Calculated properties

According to rev-vdW-DF2, Ge1 Y2 (R-3m) has a density of states within about 0.2 eV of the Fermi level of 1.072 states/eV per atom and a mean Fermi velocity of 2.398 10⁵ m/s.
At the rigid-ion Morse (force field) level, CaAl2Si2O8 (P-3) (remark: without LO-TO splitting) shows a top optical phonon of 984 cm-1.